## (100) face of Cu2O with 5.6 bridging OH groups per square nanometer, as a model of natively oxidized copper, against amorphous SiO2 with 4.1 OH groups per square nanometer, initial uptake of Hf(NO3)4 with no inhibitor, precursor at 10 Pa
transition-state theory on optB88-vdW//r2SCAN+rVV10 (no better than guessing on published processes) results
remark: r2SCAN+rVV10 missed its lab check on sticking probabilities; first steps on ideal surfaces, not a film's selectivity; one patch of a glass that a learned potential made; the slab has a lower form; this approach missed its lab check on selectivity
log₁₀(r(oxidised Cu)/r(SiO2)), T = 250 °C: 2.4
log₁₀(r(oxidised Cu)/r(SiO2)), T = 350 °C: 3.0